Calculated properties

Ni2Si in I4/mmm was studied in r²SCAN, where its density of states within about 0.4 eV of the Fermi level equals 0.516 states/eV per atom.

Within PET-OMAD-S (machine-learned potential), the CsCdAs (100) surface in P4/nmm (9.2 Å thick layer) is found to have a surface energy of 0.38 J/m².

Sc4FeCo3 in I4/mmm was studied in PBEsol, where its lowest optical phonon at the zone centre (negative if imaginary) equals 143.7 cm⁻¹.

Gold substituting for cobalt (site 4 of 4) in Nb2Co8NiAl in P3m1 (1/24 substitution) was studied in PBEsol, where its lattice constant a equals 4.679 Å, its lattice constant c equals 7.533 Å, its mean distance from the doped site to its 12 nearest neighbours equals 2.646 Å and its change in volume per atom equals 2.402 %.

Within r²SCAN, B5P2AsBi2 in P1 is found to have a mean electron mass of 0.27 electron masses.

Within HSE06, a neutral gallium vacancy (6-fold site) in SrZn3Ga9 in P-1 (26-atom supercell) is found to have a density of states within about 0.4 eV of the Fermi level of 0.315 states/eV per atom.

Within r2SCAN+rVV10+SOC, In substituting for Sn (site 2 of 3) in Pb3Sn3SSe5 in P3m1 (1 in 12) (remark: doubtful) is found to have a substitution energy of 0.05 eV.

the MgGa2GeN4 (100) surface in I-42m (6.9 Å thick layer) was studied in HSE12, where its ionization potential equals 6.73 eV.

The (110) surface of HfPtNiIn in F-43m (4.5 Å film) was studied in r²SCAN, where its density of states within about 0.2 eV of the Fermi level equals 0.772 states/eV per atom.

Within HSE06, Cs2AuMnBr6 in I4/mmm is found to have an energy of formation of -1.27 eV per atom.

Si substituting for C (next to 3 Nb and 3 Zr) in ZrNb3C4 in R-3m (1 in 16) was studied in r²SCAN, where its substitution energy equals 3.39 eV.

Within PBEsol, a neutral strontium vacancy in BaSrSi in F-43m (relative to the pure elements, supercell of 24 atoms) (remark: doubtful) is found to have a defect formation energy of 1.95 eV.

the W5Mo (110) surface in C2/m (6.0 Å thick layer) was studied in r²SCAN, where its density of states within about 0.2 eV of the Fermi level equals 0.983 states/eV per atom.

A neutral Fe vacancy in Fe2GaSi in P4/mmm (32-atom cell) was studied in PBEsol (remark: doubtful), where its net spin moment of the cell equals 2.777 μB.

A neutral phosphorus vacancy (site 4 of 4) in Ga6P4AsSb in P3m1 (36-atom supercell) was studied in PBEsol (remark: doubtful), where its net spin moment of the cell equals 0.227 μB and its largest spin moment on one atom equals 0.016 μB.

Within r²SCAN, the (10-10) surface of Ti2Cu3Si in P63/mmc (4.2 Å film) (remark: doubtful) is found to have a work function of 4.08 eV.

Cs4SnPb3Br12 in I4/m was studied in LDA, where its mean electron mass equals 0.20 electron masses.

the Cs5HF4 (110) surface in I4/m (6.7 Å thick layer) was studied in PBEsol, where its surface energy equals 0.20 J/m².

A neutral oxygen vacancy (3-fold site) in Na2ScCrO4 in P2/m (relative to the pure elements, supercell of 32 atoms) was studied in LDA (remark: doubtful: it includes the strain energy of another functional's geometry), where its defect formation energy equals 6.08 eV.

Within PET-OMat-S (machine-learned potential), cadmium substituting for silver (site 2 of 2) in MgAg2SnTe4 in I-4 (1/8 substitution) is found to have a substitution energy of -0.43 eV.

A neutral aluminum vacancy (7-fold site) in Ca2Al3Si4 in P2_1 (36-atom supercell) was studied in HSE06, where its density of states within about 0.4 eV of the Fermi level equals 0.274 states/eV per atom.

A neutral gallium vacancy (site 2 of 2) in In5Ga2P3Sb4 in Cm (42-atom supercell) was studied in r2SCAN+D3(BJ), where its calculated gap between filled and empty levels equals 0.000 eV.

A neutral molybdenum vacancy (next to 5 Se and 1 Te) in a sheet of ZrMo2Se4Te2 (27-atom supercell) was studied in PBEsol, where its height between the outermost atoms equals 3.729 Å, its mean outward shift of the defect site's first shell of neighbours equals -0.089 Å and its largest shift of a host atom equals 0.335 Å.

Within PBEsol, Cs2RbK2LiBi2 in R3m (remark: doubtful) is found to have a mean electronic relative permittivity of 8.212 and a long-wavelength refractive index (mean over directions) of 2.866.

Within rVV10, nitrogen substituting for oxygen in TeOF2 in Pca2_1 (12.5% N-doped) is found to have a net spin moment of the cell of 1 μB and a largest spin moment on one atom of 0.667 μB.

W2Fe3P in P6_3/mmc was studied in PBEsol, where its density of states within about 0.4 eV of the Fermi level equals 1.217 states/eV per atom, its spin polarisation near the Fermi level equals -25.70 % and its largest spin moment on one atom equals 0.723 μB.

Within PBEsol, the CsPbBiCl6 (11-20) surface in P312 (11.0 Å thick layer) is found to have an electron affinity of 3.77 eV.

Within r²SCAN, the Ba2PtPd (010) surface in P2_1/m (4.6 Å thick layer) is found to have a surface energy of 0.51 J/m².

the Sc2Pt3Sn (10-10) surface in P-3m1 (4.0 Å thick layer) was studied in r²SCAN, where its work function equals 3.82 eV.

Within vdW-DF-cx, the marcasite-type PtBi2 (010) surface (10.2 Å thick layer) (remark: doubtful: it includes the strain energy of another functional's geometry) is found to have a surface energy of 0.94 J/m².

The (0001) surface of Sr2PtIn6 in P-3m1 (12.6 Å film) was studied in SCAN+rVV10, where its work function equals 4.36 eV.

Within PBEsol, BaSbAs in P3m1 is found to have a bulk modulus of 43 GPa.